Calculated properties

According to DFT-r2SCAN, Nb2MoWO10 (P-4m2) has a density of states within about 0.4 eV of the Fermi level of 0.297 states/eV per atom and an energy of mixing from NbMoO5 and NbWO5 in the P4/nmm structure of -2.546 meV/atom. According to DFT-PBEsol, Ag-site W (W_Ag) in phi-AgIn2 (I4/mcm) (1 in 8) has a density of states within about 0.4 eV of the Fermi level of 0.486 states/eV per atom. According to HISS, Ni substituting for Pt (4-fold site) in Ba2Pt3CuGe4 (C222) (1 in 9) has a density of states within about 0.4 eV of the Fermi level of 0.363 states/eV per atom. At the DFT-r2SCAN level, La2Ir (P-3m1) shows a density of states within about 0.4 eV of the Fermi level of 0.790 states/eV per atom. At the DFT-PBEsol level, Mo8Rh4AlNi3 (I4/mmm) shows a density of states within about 0.4 eV of the Fermi level of 0.868 states/eV per atom, a shear modulus (Hill average) of 111.3 GPa, a Young's modulus (Hill average) of 292.5 GPa, a highest zone-centre vibration of the computed cell of 404.0 cm⁻¹, an energy of mixing from Mo2RhAl and Mo2RhNi in the P4/mmm structure of 11.05 meV/atom and a Poisson's ratio (Hill average) of 0.314. At the r2SCAN+SOC level, Mn-site Mo (Mo_Mn) (site 1 of 2) in WMn2 (P63/mmc) (1 in 24) shows a density of states within about 0.4 eV of the Fermi level of 1.188 states/eV per atom. According to DFT (LDA), Co4Ga3Al (P4/mmm) has a density of states within about 0.4 eV of the Fermi level of 0.602 states/eV per atom. At the DFT-r2SCAN level, Ba2AgZn3In4 (C222) shows a density of states within about 0.4 eV of the Fermi level of 0.501 states/eV per atom.